We ran transition-state theory on ωB97M-V//r²SCAN+rVV10 with a CCSD(T) cluster correction on the reaction O-SiH3* + H2O2 → O-SiH2(OOH)* + H2 (co-reactant's ligand exchange; following O-H* + SiH3(NiPr2) → O-SiH3* + HNiPr2; the grafted Si is bonded to one O of the surface) on hydroxylated α-cristobalite SiO2(101) with 4.9 single silanols per nm² (1.63 nm² cell) (remark: r2SCAN+rVV10 missed its lab check on barriers; a lower path may exist) and found that its log10(rate/s⁻¹) per free site from the gas at 1 Torr, 100 °C is -11.4, its log10(rate/s⁻¹) per free site from the gas at 1 Torr, 200 °C is -9.1, its log10(rate/s⁻¹) per free site from the gas at 1 Torr, 300 °C is -7.6, its log10(rate/s⁻¹) per free site from the gas at 1 Torr, 400 °C is -6.5, its log10 k_ads→TS (k in s⁻¹) at 100 °C is -7.9 and its log10 k_ads→TS (k in s⁻¹) at 200 °C is -4.0. We ran transition-state theory on ωB97M-V//r²SCAN+rVV10 with a CCSD(T) cluster correction on the reaction Ge2H6(g) + H* → GeH3* + GeH4(g) (exchange with a surface group; the molecule's Ge atom gives one of its own H atoms to the leaving group, and takes the surface's) at a surface Ge atom on H-covered Ge(110) (1.36 nm² cell) (remark: not checked against measurements) and found that its log10(rate/s⁻¹) per free site from the gas at 1 Torr, 300 °C is -9.1, its log10(rate/s⁻¹) per free site from the gas at 1 Torr, 400 °C is -7.2, its log10(rate/s⁻¹) per free site from the gas at 1 Torr, 500 °C is -5.8, its log10 k_ads→TS (k in s⁻¹) at 300 °C is -1.1, its log10 k_ads→TS (k in s⁻¹) at 400 °C is 1.1 and its log10 k_ads→TS (k in s⁻¹) at 500 °C is 2.6.